Simulation summary

When TaI$_4$* on Al-terminated Al$_3$Ta(110) is calculated with rev-vdW-DF2 (remark: this method missed its lab check on binding energies), the Gibbs free energy change on adsorption (harmonic) at 200 °C and 10 Pa is -2.15 eV, the Gibbs free energy change on adsorption (harmonic) at 300 °C and 10 Pa is -1.86 eV and the Gibbs free energy change on adsorption (harmonic) at 400 °C and 10 Pa is -1.58 eV.
We ran ωB97M-V/C-PCM//B3LYP-D4 with no outer waters on the reaction of [WO$_3$(OH)]⁻ with C$_4$H$_6$O$_6$ in water to give [WO$_2$(C$_4$H$_4$O$_6$)(OH)]⁻ and H$_2$O (ligand, in any protonation state: L-tartrate) (remark: not checked against measurements, and ωB97M-V/SMD's mean absolute error on binding constants is 8.1 log units) and found that its log K at 25 °C is 9.8.
When a Ga atom (neighbours O at 1.84, 1.84, 1.86 and 1.90 Å; nearest metal Ga at 3.16 Å; 4.13 Å from the defect) at an O vacancy (charge +1; the missing O was bonded to 4 Ga; nearest metals Ga at 1.7 Å, Ga at 2.1 Å, Ga at 2.2 Å, Ga at 2.3 Å and Ga at 3.3 Å) in amorphous Ga2O3 is calculated with HSE06 on r²SCAN geometries (remark: not checked against measurements; a learned potential made the glass; this method's Ga and In couplings were 30 to 70% too small in two measured radicals; the isotropic part lacks core polarization; this form is never the stable one in HSE06), the isotropic hyperfine coupling a$_{iso}$ of gallium-69 is 104 MHz, the smallest-magnitude principal value of the ⁶⁹Ga hyperfine tensor is 100 MHz, the intermediate-magnitude principal value of the ⁶⁹Ga hyperfine tensor is 100 MHz and the largest-magnitude ⁶⁹Ga A-tensor principal component is 111 MHz.
We ran ωB97M-V//ωB97X-D3(BJ) on gaseous ZrH(NHMe)3 (name: hydridotris(methylamido)zirconium) (remark: not checked against measurements; the ion is at best metastable) and found that its electron affinity E(optimized neutral) − E(optimized anion) is -0.29 eV and its vertical detachment energy of the anion is 0.21 eV.
We ran RPBE//rev-vdW-DF2 on Ni(PF3) adsorbed on Si-terminated NiSi2(111) (remark: the same calculation in rev-vdW-DF2 missed its lab check) and found that its formation energy taking Ni(s), HF(g), PH$_3$(g) and H$_2$(g) as the reference states is -2.36 eV.
When Cu(111) with a 0.25 ML iodine adlayer is calculated with RPBE (remark: the added element's arrangement is assumed), the work function is 4.70 eV.
When an O atom (of a hydroxyl; neighbours In at 2.17 Å (which has 5 O), In at 2.24 Å (6 O), In at 2.33 Å (6 O); H at 0.977 Å; 0.98 Å from the defect) at interstitial H (charge +1; as a hydroxyl; nearest metals In at 2.5 Å, In at 2.6 Å, In at 2.8 Å, Ga at 3.1 Å and In at 3.1 Å) in In-Ga-Zn oxide (amorphous, 4:1:1 metal atomic ratio) is calculated with LAK ΔSCF on r²SCAN geometries (remark: a learned potential made the glass; without the cell's charged background, about 0.2 eV higher per unit of positive charge), the core-electron binding energy shift ΔCEBE of O 1s from the O mean in the defect-free film is 2.12 eV.
When the dissociation step *COOH → *CO + *OH on the (111) facet of Mo is calculated with harmonic transition-state theory on rev-vdW-DF2 (remark: this method missed its lab check on barriers), the log10 of the rate constant of the forward reaction in s⁻¹ at 200 °C is 11.6, the log10 of the rate constant of the forward reaction in s⁻¹ at 300 °C is 11.9, the log10 of the rate constant of the forward reaction in s⁻¹ at 400 °C is 12.1 and the log10 of the backward rate constant in site⁻¹ s⁻¹ at 300 °C and unit coverages is 1.9.
When the ligand transfer F* + Hacac → acac* + HF, which hands acac to a top Sc atom (originally bonded to 5 F) on ScF3(100) at its fivefold site (1.62 nm² cell) is calculated with r²SCAN+rVV10, the bond distance of the new O–Sc bond in the final state is 2.01 angstrom.
When an adatom of O on free-standing monolayer MoS2 (2H) under 4% biaxial tension is calculated with hybrid DFT (HSE06) (remark: not checked against measurements), the binding energy of the free neutral atom to the sheet (positive if bound) is 3.15 eV.
When a defect pair of N substituting for O and N substituting for O in sapphire (aluminum(III) oxide) (charge +1, spin 1/2, about C1 symmetry, nucleus: Al with 5 O at 1.84 to 1.99 Å and 1 N at 1.93 Å, 1.93 Å from the atom with the most spin) is calculated with PBEsol on HSE06 geometries, the integrated spin magnetization in the atom's Voronoi volume is 0.002 electrons.
We ran PBE0-D3(BJ)//ωB97X-D3(BJ) on the reactant complex of the gas-phase reaction Mo(MeCp)(CO)2(NO) + SiH(NH2)3 → MoH(CO)2(NO) + Si(NH2)3(cyclo[C(CH3)CHCHCHCH]) (singlet; second reactant: a molecular model of a hydride on nitride; surface modeled: silicon nitride) (remark: not checked against measurements) and found that its 298 K enthalpy referenced to the isolated reactants is -19.5 kJ mol⁻¹.